| Crystal | System | Method | Remark | Result |
|---|---|---|---|---|
| amorphous Ta2O5 film surface with an areal OH density of 4.7/nm² | reaction [C4H9O3P]H* + Ru(EtCp)2 → [C4H9O3P]Ru(EtCp)* + EtCpH (Ru(EtCp)2 = bis(ethylcyclopentadienyl)ruthenium) at a full inhibitor layer of butylphosphonic acid (bound by BuPO3H2 + OH* → PC4H10O3* + H2O; 4.7 per nm²), less one molecule per cell,, 1.27 nm² cell, gas at 10 Pa | transition-state theory on rev-vdW-DF2//r2SCAN+rVV10 | not checked against measurements; one patch of a glass that a learned potential made; the reference layer relaxed to a lower form; the separated products may be too high; the slab has a lower form; with estimated vibrations | E_a,des of the gaseous product at 250 °C (Arrhenius) 1.35 eV; log10[k_des(product) (s⁻¹)] at 250 °C 6.7 |
| otherwise Cl-terminated Si(001)-(2×1) | reaction Ge2H6(g) → GeH3* + GeH3* (dissociative adsorption) at the two atoms of one dimer (bare Si and bare Si), 2.36 nm² cell | r2SCAN+rVV10 | - | ZPE shift of the forward reaction barrier, from the adsorbed state -0.02 eV; ZPE(TS) − ZPE(separated reactants) -0.01 eV; zero-point energy correction to the adsorption energy before reaction 0.01 eV; ΔZPE of reaction (separated reactants → product) 0.07 eV |
| the gas-phase ligand exchange Rh(C2H4)2Cp + Al(CH3)3 → Rh(C2H4)2(CH3) + Al(CH3)2Cp | - | ωB97X-D3(BJ) | - | reacting Rh-C bond length in reactant 1 2.20 Å; Mayer bond order of the reacting Rh-C bond in the first reactant 1.83; Hirshfeld stockholder charge of the first reactant's rhodium atom 0.37 e; r(Al-C) for the reacting bond of reactant 2 1.96 Å; Mayer bond order of the second reactant's reacting aluminum–carbon bond 1.05; Hirshfeld atomic charge q(Al) in the second reactant 0.59 e |
| a-InGaZnO (In:Ga:Zn = 3:1:1) | In atom (bonded to 6 O; to 5 O without the defect; 2.61 Å from the defect) at interstitial H (charge +1; as a hydroxyl; nearest metals In at 2.6 Å, In at 2.6 Å, In at 3.0 Å, Ga at 3.2 Å and In at 3.8 Å) | r²SCAN | such values missed their lab check, which had only other elements; a learned potential made the glass; the sign means little, as η is near 1 | C_Q (e²qQ/h) of ¹¹⁵In 291 MHz; η_Q 0.95 |